When a loss peak (mostly the O-H stretch of hydrogen-bonded OH bonded to two Al; the higher in wavenumber of 2 such) in the infrared difference spectrum (after less before, reacting groups only, field normal to the surface, 20 cm-1 line width) of the step O-H* + O-Hf(OH)3* → (O)2Hf(OH)2* + H2O (earlier: HfCl4 binds at O-H and loses Cl as HCl, then H2O replaces the grafted group's Cl with OH, releasing HCl (three times)) on hydroxylated α-Al₂O₃(0001) with a bridging OH density of 15.3 nm⁻² (1.4 nm² supercell) is calculated with r2SCAN+rVV10 (remark: not checked against measurements; the product may have lower forms), the IR intensity loss per cell (equivalent single line of the same peak height) is 99 km/mol.
When a loss peak (mostly the antisymmetric deformation of CH3 bonded to Ga) in the infrared difference spectrum (after less before, reacting groups only, field normal to the surface, 20 cm-1 line width) of the step O-GaMe2* + H2O → O-GaMe(OH)* + CH4 (earlier: GaMe3 binds at O-H and loses Me as CH4) on amorphous InGaZnO4 with 6.9 OH per nm² (1.2 nm² cell) is calculated with r2SCAN+rVV10 (remark: not checked against measurements; one small patch, and a learned potential made the glass; the product may have lower forms), the IR intensity loss per cell (equivalent single line of the same peak height) is 3.2 km/mol.
We ran r2SCAN+rVV10 on a loss peak (mostly the Rh-H stretch of RhH bonded to 9 Rh and Si) in the infrared difference spectrum (after less before, reacting groups only, field normal to the surface, 20 cm-1 line width) of the step SiH2Cl* → SiH2* + Cl* (earlier: SiH2Cl2 dissociates at its bond to Cl) on clean Rh(111) (1.0 nm² supercell) (remark: not checked against measurements; the product may have lower forms) and found that its IR intensity loss per cell (equivalent single line of the same peak height) is 3.9 km/mol.
When a loss peak (mostly the O-H stretch of weakly hydrogen-bonded OH bonded to Si; the lower in wavenumber of 2 such) in the infrared difference spectrum (after less before, reacting groups only, field normal to the surface, 20 cm-1 line width) of the step O-HfCl3* + O → O-HfOCl2* + Cl (earlier: HfCl4 binds at O-H and loses Cl as HCl) on alpha-cristobalite SiO₂ (101) surface carrying 4.9 × 10¹⁴ single silanols/cm² (1.6 nm² supercell) is calculated with r2SCAN+rVV10 (remark: not checked against measurements; the product may have lower forms), the IR intensity loss per cell (equivalent single line of the same peak height) is 9.7 km/mol.